compound & symmetry & case & functional & remark & result \\
\hline
intermetallic TaCu2Al & P4/mmm & - & PBEsol & - & formation energy per atom -0.12 eV/atom \\
Li3AgCl4 & R3m & - & evGW@r²SCAN & - & calculated direct band gap 5.990 eV \\
In4Al3NP6 & R3m & on the lattice of Ga4Al3NP6 & r2SCAN & without LO-TO splitting & highest phonon wavenumber at q = 0 (without LO–TO splitting) 614 cm^-1 \\
ordered BeZn1.5Cd0.5SeTe2 & C2 & - & HSE06 & - & lowest Γ-point phonon frequency excluding acoustic modes (imaginary reported as negative) 47.59 cm^-1 \\
intermetallic Mo2Co3Ni & P-6m2 & - & PBEsol & doubtful & mean atomic volume 12.1 A^3/atom \\
ZnSiN2 & P3m1 & at 12 GPa & r2SCAN & - & mean atomic volume 9.9 A^3/atom \\
intermetallic RuRh2Zn & Cmmm & - & MACE-MPA-0 (machine-learned potential) & - & B0 226 GPa \\
cesium magnesium copper selenide CsMgCuSe2 & Cmme & - & LDA & - & mean atomic volume 26.4 A^3/atom \\